Task: estimate the PBEsol result for S2SeTe3Zn6 (space group P1, #1) (under an applied pressure of 2 GPa).
Answer: theoretical band gap 1.3 eV

Task: estimate the B3PW91 result for BeHg3SeTe3 (space group Amm2, #38).
Answer: theoretical band gap 0.8 eV

Task: estimate the HSE06 result for CdF8H4Mg (space group F222, #22).
Answer: theoretical band gap 7.7 eV

Q: What does OFR2 give for CuOSc3 (space group Cmcm, #63) (+2% strain applied along the [100] axis)?
A: The theoretical band gap is 0.0 eV.

Task: estimate the DD-RSH-CAM result for Li10O9Zn4 (space group P42/nmc, #137) ((001) biaxial strain, ε = +1.5%).
Answer: theoretical band gap 6.1 eV

Task: estimate the HISS result for Ge2Ir2Np (space group I4/mmm, #139).
Answer: theoretical band gap 0.0 eV

Q: What does LDA (VWN) give for Au5NiP (space group P4/mmm)?
A: The theoretical band gap is 0.0 eV.

Q: What does HSE06 give for N10Ta3V3 (space group Amm2, #38) ((001) biaxial strain, ε = -0.5%)?
A: The theoretical band gap is 1.3 eV.